Computed values

According to r2SCAN, Si_3≡Si• plus O near the Si(001) interface with nitrided SiO2 (d_int = 1.4 Å (in Si, from interface #1)) (remark: one site in one model; one charge is only metastable; a lower structure may be missing; the passivant also bonds to other atoms; the defect moves or rebonds away from this site; the same calculation in HSE06 missed its lab check) has a transition level above valence band of Si (0/-1) of -0.71 eV.
According to HSE06, an B-for-Si substitution at the (Si2O)≡Si• dangling-bond site near HfSiO4 on Si(001) (0.7 Å beneath the top (001) surface of Si in contact with HfSiO4, interface 1) (remark: one site in one model; a metastable level; a nearby site is lower; a lower state of another sort isn't counted; includes a wider rearrangement of the stack; the carrier is trapped on other atoms nearby; this method missed its lab check) has a transition level above valence band of Si (+1/0) of 0.64 eV.
According to TASK, interstitial H near the Si(111)/Si3N4 interface (on the a-Si3N4 side, 0.6 Å from interface 1, bonds: 1 N at charge +1, 1 Si at charge -1) (remark: one site in one model; one charge is only metastable; its rebonding leaves an atom further out short of a bond; the same calculation in HSE06 missed its lab check) has a transition level above valence band of Si (+1/0) of 1.15 eV.
According to TASK, interstitial H near the Si(001)/Si4O5N2 interface (on the a-Si4O5N2 side, 4.3 Å from interface 1, bonds: 1 N at charge +1, 1 Si at charge -1) (remark: one site in one model; one charge is only metastable; its depth differs with its charge; the same calculation in HSE06 missed its lab check) has a transition level above valence band of Si (+1/0) of 1.27 eV.
According to HSE06, interstitial H near the interface of ZrO2/SiO2 on Si(001) (1.0 Å into the amorphous ZrO2 from interface 3, the second interface of SiO2 with ZrO2, bonded to 1 O at charge +1, bonded to 2 Zr at charge -1) (remark: one site in one model; one charge is only metastable; the H stays a proton, with its electrons on the stack's own atoms; not converged with the cell's size; its depth differs with its charge; this method missed its lab check) has a transition level above valence band of Si (0/-1) of -0.90 eV, a transition level below conduction band of Si (0/-1) of 2.03 eV, a transition level above valence band of amorphous ZrO2 (0/-1) of 2.38 eV, a transition level below conduction band of amorphous ZrO2 (0/-1) of 2.68 eV, a transition level above valence band of amorphous SiO2 (0/-1) of 2.95 eV and a transition level below conduction band of amorphous SiO2 (0/-1) of 4.52 eV.
According to HISS, a complex of one oxygen vacancy and 2 hydrogen atoms near the interface of HfO2 on Si(001) (2.7 Å into amorphous HfO2 from interface 1, the upper Si(001) face against HfO2) (remark: one site in one model; the same calculation in HSE06 missed its lab check) has a transition level above valence band of Si (+2/0) of 1.17 eV.